Simulation summary

When triclinic ZnBeGe2Sb3P (#1) is calculated with HSE06, the computed band gap is 0.69 eV.

When tetragonal Pb3SrO4 (#107) is calculated with PBEsol+D3(BJ), the computed band gap is 1.90 eV.